When Hg3SeTe2 (P-3m1) (on the lattice of Cd3SeTe2) is calculated with DFT-PBEsol, the mean density of states in a window of roughly ±0.2 eV centred on EF is 0.507 states/eV per atom. We ran DFT-PBE on Nb4TiN5 (I4/mmm) and found that its mean density of states in a window of roughly ±0.2 eV centred on EF is 0.460 states/eV per atom. When Mo2HfCN2 (No. 164) (same cell size and shape as HfNb2CN2) is calculated with DFT-PBEsol, the mean density of states in a window of roughly ±0.2 eV centred on EF is 0.547 states/eV per atom. When hcp Sc (No. 194) (at a pressure of 6 GPa) is calculated with DFT-r2SCAN, the mean density of states in a window of roughly ±0.2 eV centred on EF is 1.731 states/eV per atom and the mean Fermi speed is 2.680 10⁵ m/s. When Pt (Im-3m) is calculated with DFT-PBEsol (remark: doubtful), the mean density of states in a window of roughly ±0.2 eV centred on EF is 0.968 states/eV per atom and the total energy relative to the hexagonal close-packed (A3) phase is 65.37 meV atom⁻¹. When Ga4N3As (P3m1) (+1.5% uniaxial strain along [1-100]) is calculated with DFT (LDA), the mean density of states in a window of roughly ±0.2 eV centred on EF is 0.121 states/eV per atom, the strain energy is 1.281 meV atom⁻¹ and the σ (uniaxial, tension positive) is 2.143 GPa. When RhCo3 (P-6m2) is calculated with DFT-PBEsol, the mean density of states in a window of roughly ±0.2 eV centred on EF is 0.993 states/eV per atom, the mean Fermi speed is 3.264 10⁵ m/s, the spin polarization near the Fermi level is -36.18 % and the largest on-site spin moment is 1.825 μB. When the indium gallium sulfide InGaS3 (No. 140) is calculated with DFT-PBEsol (remark: doubtful), the mean density of states in a window of roughly ±0.2 eV centred on EF is 0.225 states/eV per atom.